Computed values

Formula & Space group & System & Theory & Remark & Surface formation energy [J/m^2] \\
\hline
Ta5Mo & Cmmm & (010) surface, 6.9 Å film & EAM (force field) & - & 2.1 \\
Ca-Ni-In compound CaNiIn$_{2}$ & Cmcm, no. 63 & (001) face, 11.3-Å-thick slab & GGA-PBEsol & - & 1.2 \\
CsK2At3 & P-3m1 & (10-10) surface, 9.0 Å film & r2SCAN+rVV10 & - & 0.3 \\
CoPtNiSi3 & R3m & (11-20) surface, 5.6 Å film & r2SCAN+rVV10 & doubtful: the cells may differ in a second way, such as a distortion that only some of them made, so their differences needn't come from the stated change & 2.0 \\
SnHgS$_{2}$ (tin mercury sulfide) & P-1, no. 2 & (100) face, 7.5-Å-thick slab & DFT-LDA & doubtful: this method may have relaxed the cell to another structure than the given one & 0.3 \\
Ag$_{2}$AsSe$_{3}$ (010) & Imm2, no. 44 & 18.0-Å-thick slab & r2SCAN meta-GGA & - & 0.2 \\
Sr$_{2}$Sn$_{3}$O$_{8}$ (strontium tin oxide) & C2/m, no. 12 & (110) face, 11.1-Å-thick slab & r2SCAN meta-GGA & - & 1.1 \\
MgZnO2 & Pmmn & (100) surface, 6.0 Å film & DFT-LDA & doubtful: it includes the strain energy of another functional's geometry & 2.3 \\